Within DFT (r2SCAN), F at the Cu Σ11 (332) symmetric tilt GB with [1-10] tilt axis (fcc) (solute swapped for a Cu atom 0.3 Å from the plane of the boundary, one per 1.20 nm² of boundary area) (remark: this method missed its lab check) is found to have a segregation energy from a substitutional site in bulk Cu (negative if bound) of -0.84 eV.